Formula; Space group; Case; Functional; Lowest q = 0 optical phonon frequency ν_opt (minus sign if imaginary) [cm⁻¹]
TaZrSi2; Pmc2_1; -; PET-MAD-S 1.6 (machine-learned potential); 111.0
In2Ag2Sb; Cm; -; PET-OMAD-S (machine-learned potential); 47.52
MgSiSb2; I-42d; -; PBEsol; 42.87
Cd2SSe; P4/nmm; at p = 1.5 GPa; rVV10; 39.97